DFT results

LDA gives FeNiP (space group P-62m) a net magnetization of 0.4 μB per atom.
r²SCAN gives RhCu2 (space group Fd-3m, cubic) a net magnetization of 0.2 μB per atom.
r²SCAN+rVV10 predicts that ZnCrO3 (space group R-3, rhombohedral) has a net magnetization of 0.4 μB per atom.
Experimentally, Mn2Sn (P63/mmc) has a saturation moment per atom of 0.9 μB. GGA-PBEsol gives Mn2Sn (space group P4/nmm, tetragonal) (remark: doubtful) a net magnetization of 0.5 μB per atom.
PBEsol+SOC predicts that CrMnCoSi (space group F-43m, cubic) (remark: doubtful) has a net magnetization of 0.5 μB per atom.
r²SCAN gives HfIrCoIn (space group Imm2, orthorhombic) a net magnetization of 0.3 μB per atom.
GGA-PBEsol predicts that ZrVCoSi2 (space group I-4m2, tetragonal) has a net magnetization of 0.4 μB per atom.
PBEsol+U+SOC gives half-Heusler DyPtSb a net magnetization of 1.6 μB per atom.